Calculated properties

crystal; system; method; Mo 4d character of the vertically ionized orbital [%]; C 2p character of the vertically ionized orbital [%]; O 2p character of the vertically ionized orbital [%]; root-mean-square radius of the orbital emptied on vertical ionisation [angstrom]
gaseous Mo(C2Me2)(CO)5; name: (2-butyne)pentacarbonylmolybdenum; ωB97M-V//ωB97X-D3(BJ); 61; 19; 17; 1.9